Simulation summary

Q: What does HSE06 give for a (110)-oriented ordered Mg0.25Zn0.75S surface [No. 121] (outermost layer Zn2S2, subsurface MgZnS2, from the bulk band edges)?
A: The E_vac − E_VBM is 7.07 eV.

Task: estimate the HSE06 result for the (110) face of strontium tantalum oxide Sr3Ta2O8 [No. 15] (outermost layer SrO2, subsurface O, from the bulk band edges).
Answer: E_vac − E_VBM 5.69 eV

Q: What does r²SCAN+U give for the (001) face of calcium manganese hafnium oxide Ca2MnHfO6 [No. 14] (outermost layer Ca2O2, subsurface 2 O, from the bulk band edges)?
A: The E_vac − E_VBM is 4.76 eV.

Q: What does HSE06 give for the (110) surface of ZnIn2SnP4 [I-42m] (ending in P over 2 In, from the bulk band edges)?
A: The E_vac − E_VBM is 5.50 eV.